Simulation summary

| crystal | case | method | remark | result |
|---|---|---|---|---|
| a Ga dangling bond (backed by three N) with added CH3 near the interface of Si3N4 on the polar faces of GaN | 0.6 Å into the GaN from interface 1, the Ga face, (0001), of GaN against Si3N4 | HISS | one site in one model; the site was built around H, so may be tight; a lower structure may be missing; its depth differs with its charge; not checked against measurements | E_bind (>0 = bound) relative to free CH3•, charge 0 before and after 1.70 eV; energy released on binding a free CH3 radical, Fermi level at the middle of the GaN band gap 0.61 eV |
| an extra B atom in amorphous Ti42Si8N50 | relaxed from the largest voids, mean over sites | DFT-r2SCAN | not checked against measurements; a learned potential made the glass | solution energy referenced to bulk B 0.23 eV |
| α-cristobalite SiO2(101) with 4.9 single silanols per nm² | band of the O-H stretch of weakly hydrogen-bonded OH bonded to Si (the higher in wavenumber of 2 such; one mode per cell) at the reacting site before the step Hf-O-H* + AlMe3 → Hf-O-AlMe2* + CH4 (earlier: HfCl4 binds at O-H and loses Cl as HCl, then H2O replaces the grafted group's Cl with OH, releasing HCl (three times)), 1.6 nm² cell | DFT-PBEsol | - | avg. bond length (stretching bonds) 0.978 Å |
| hydrogenated a-SiC containing 42 atom % H (Si40C44H60 supercell) | reaction Si-C + HCl → Si-Cl + H-C of one molecule with one Si-C bond, attack at Si in 4-fold C coordination, breaking a typical 1.92 Å bond to C, which has 2 H and 2 Si nearest neighbors and bond angles of 103°, 109° and 120° with that bond | transition-state theory on r2SCAN+rVV10 | not checked against measurements; the glass is a bond-switching model; no tunnelling or back reaction | lg A at 900 °C (prefactor A in s⁻¹, incl. ZPVE contribution) 13.3 |
| transition state of the gas-phase ligand metathesis of RhCl3 with GeH4 yielding RhHCl2 and GeH3Cl | elementary reaction 2 of 2 in the spin-singlet route | ωB97X-D3(BJ) | - | magnitude of ν_imag 98 1/cm; d(Rh–Ge) of the additional bond between the reactants 2.66 Å; Rh-Ge MBO (additional reactant–reactant bond) 0.37; Hirshfeld fragment charge (first reactant) -0.19 e |
| amorphous HfO2 with a surface OH density of 6.7 nm⁻² | reaction O-Zr(C5H5)(NMe2)2* + H2O → O-Zr(C5H5)(NMe2)(OH)* + HNMe2 (co-reactant's ligand exchange; following O-H* + ZrCp(NMe2)3 → O-Zr(C5H5)(NMe2)2* + HNMe2; the grafted Zr is bonded to one O and one OH of the surface), lateral cell size 1.19 nm² | transition-state theory on r2SCAN+rVV10 | this method missed its lab check on barriers; one patch of a glass that a learned potential made | log10 of the number of barrier crossings per second per free site from the gas at 1 Torr and 300 °C 4.5; log10 of the number of barrier crossings per second per free site from the gas at 1 Torr and 400 °C 4.1; log10 k for the surface reaction of the adsorbed reactant (k in s⁻¹, 100 °C) 5.0; log10 k for the surface reaction of the adsorbed reactant (k in s⁻¹, 200 °C) 6.4; log10 k for the surface reaction of the adsorbed reactant (k in s⁻¹, 300 °C) 7.3; log10 k for the surface reaction of the adsorbed reactant (k in s⁻¹, 400 °C) 8.0 |
| Ni_ads on free-standing monolayer penta-PdS2 | - | DFT-HSE06 | such values missed their lab check | (0/+1) donor level above the valence band 0.00 eV; (0/+1) donor level below the conduction band 2.19 eV; vacuum-referenced (+1/0) charge transition level -6.21 eV; (-1/0) acceptor level above the valence band 1.90 eV; (-1/0) acceptor level below the conduction band 0.29 eV; vacuum-referenced (0/-1) charge transition level -4.31 eV |
| KNbO3 with the perovskite structure | (111) thin film, 0% in-plane biaxial strain, Cm symmetry | r2SCAN+rVV10 | not checked against measurements; functionals give different space groups | CN_eff(Nb) 5.4; maximum Nb displacement from the ideal position 0.18 Å; maximum O displacement from the ideal position 0.01 Å |
| amorphous In-Ga-Zn-O (In:Ga:Zn = 2:1:2) | Zn atom (bonded to 4 O; 3.54 Å from the defect) at an O vacancy holding one H (charge -1; as H on metal; the missing O was bonded to 1 In, 1 Ga and 1 Zn; nearest metals Ga at 1.8 Å, Zn at 1.9 Å, Zn at 2.5 Å, In at 2.7 Å and Ga at 3.6 Å) | DFT-r2SCAN | such values missed their lab check; a learned potential made the glass; it may ionize in a larger cell; metals trap two of the electrons, and in HSE06 such forms are almost never as stable as charge +1 | ⁶⁷Zn NQCC (C_Q) 25.5 MHz; EFG asymmetry parameter η 0.59 |
| one Mo atom on free-standing monolayer 1T-HfSe2 with two Se vacancies, one in each face and as close as they can be | - | r2SCAN+rVV10 | not checked against measurements; may not be converged; the empty opening is metastable | penetration barrier through the sheet from the most stable site 1.20 eV |
| amorphous In-Ga-Zn oxide (In:Ga:Zn = 1:4:1) | O atom (of a hydroxyl; neighbours Ga at 1.85 Å (which has 4 O), In at 2.11 Å (5 O); H at 1.020 Å; 1.02 Å from the defect) at interstitial H (charge +1; as a hydroxyl; nearest metals In at 2.4 Å, Ga at 2.5 Å, Ga at 2.6 Å, Ga at 2.8 Å and Ga at 3.0 Å), 1 eV broadening, energy scale calibrated to ZnO's measured peak | r2SCAN with half a core hole | not checked against measurements; a learned potential made the glass | peak absorption cross section at the oxygen K edge (1st peak out of 3) 0.92 Mb; cross section at the 2nd of 3 maxima in the O K-edge NEXAFS 1.42 Mb; maximum cross-section of the 3rd of 3 peaks in the O K-edge absorption spectrum 0.99 Mb |
| gas-phase proton-transfer reaction SiCl4 + CH3SH → SiCl3SCH3 + HCl | - | ωB97X-D3(BJ) | - | molar activation entropy from infinitely separated reactants along the singlet reaction path at 1 bar and 298 K -153.3 J/(mol K); ΔZPE‡ (singlet, relative to separated reactants) -2.4 kJ mol⁻¹ |